1. rock-salt RbCl in Fm-3m, no. 225: HSE06@PBE computed E_g 6.24 eV [measured: band gap = 8.2 eV (rocksalt, 80 K, direct, Γ15(3/2)-Γ1 interband threshold, optical absorption)]
2. hexagonal CoS in P6_3/mmc, no. 194, at 2 GPa: DFT-LDA electronic density of states near the Fermi level (within about 0.2 eV) 0.746 states/eV per atom, mean magnitude of the group velocity on the Fermi surface 3.168 10⁵ m/s
3. orthorhombic TiTaNbN3 in Pmm2, no. 25, uniaxially strained by +2% along [001], zero transverse strain: DFT-LDA electronic density of states near the Fermi level (within about 0.4 eV) 0.436 states/eV per atom
4. hexagonal BaCoO3, (0001)-plane biaxial strain: +2%: GGA-PBEsol lattice strain perpendicular to the (0001) planes -0.502 %
5. hexagonal Na6SbBi in P-6m2, no. 187: HSE computed E_g^dir 0.484 eV
6. rhombohedral YSc2Al2N5 in R3m, no. 160, at 3 GPa: GGA-PBE V/N 10.8 Å3/atom
7. InAl2Sb3 in P1, +3% uniaxial strain along [001]: GGA-PBE (remark: doubtful: it relaxed to a cell whose proportions differ from the given one's by over 8%) m_e* 0.03 m₀
8. Al4TeSeS2 in P3m1: DFT-LDA ΔH_f -0.71 eV per atom
9. tetragonal ordered Si1.5Ge0.5C in I-4m2, no. 119, uniaxial strain ε = +1.6% along [110]: GGA-PBEsol V/N 13.2 Å3/atom
10. LiAuSn2 in P-3m1: r²SCAN electronic density of states near the Fermi level (within about 0.2 eV) 0.335 states/eV per atom, mean magnitude of the group velocity on the Fermi surface 10.09 10⁵ m/s
11. monoclinic NbTiSi4 in C2/m, no. 12: GGA-PBEsol electronic density of states near the Fermi level (within about 0.4 eV) 0.397 states/eV per atom
12. hexagonal ordered Ta0.5Nb0.5N in P-6m2, no. 187: PET-OMat-S (machine-learned potential) G_VRH 216.8 GPa, Hill-averaged Young's modulus 533.7 GPa, elastic stiffness constant C11 613.6 GPa, elastic stiffness constant C12 190.8 GPa, elastic stiffness constant C13 151.4 GPa, elastic stiffness constant C33 769.5 GPa
13. hexagonal AuZn3 in P-6m2, no. 187: WC electronic density of states near the Fermi level (within about 0.2 eV) 0.213 states/eV per atom, G_VRH 44.72 GPa, Hill-averaged Young's modulus 119.9 GPa, elastic stiffness constant C11 170.3 GPa, elastic stiffness constant C12 107.4 GPa, elastic stiffness constant C13 86.13 GPa
14. L10 AuCu, (001)-plane biaxial strain: +2%, cell clamped out of plane: revPBE+D3(BJ) electronic density of states near the Fermi level (within about 0.2 eV) 0.317 states/eV per atom, mean magnitude of the group velocity on the Fermi surface 11.36 10⁵ m/s
15. monoclinic Cd2CuGeO4 in Cm, no. 8: GGA-PBE mass density 6.005 g/cm³, average nearest-neighbor distance 2.004 Å, unit-cell edge length a 6.280 Å, lattice parameter b 3.520 Å, unit-cell parameter c 10.84 Å, conventional-cell β 101.3 deg
16. rhombohedral KBe2BO3F2 in R32, no. 155, at 15 GPa: GGA-PBEsol directionally averaged hole effective mass (harmonic mean) 2.494 m₀